First-principles data

1. cubic BaKP (#216), ε<sub>biax</sub> = -1.2% in the (110) plane: AK13 (remark: doubtful) hole effective mass m<sub>h</sub>* harmonically averaged over directions 1.873 m₀
2. rhombohedral Ga<sub>2</sub>SSe<sub>2</sub> (#160): rev-vdW-DF2 (remark: doubtful: the cells may differ in a second way, such as a distortion that only some of them made, so their differences needn't come from the stated change) hole effective mass m<sub>h</sub>* harmonically averaged over directions 0.705 m₀, VRH shear modulus G 19.10 GPa, modulus of elasticity (Hill average) 49.29 GPa, single-crystal elastic constant C11 101.6 GPa, single-crystal elastic constant C12 43.14 GPa
3. In2SeS (P-3m1): LDA hole effective mass m<sub>h</sub>* harmonically averaged over directions 0.156 m₀, VRH shear modulus G 16.19 GPa, modulus of elasticity (Hill average) 41.53 GPa, single-crystal elastic constant C11 76.33 GPa, single-crystal elastic constant C12 25.79 GPa
4. CsK2Ag3C6 (C2/m): PBEsol hole effective mass m<sub>h</sub>* harmonically averaged over directions 0.956 m₀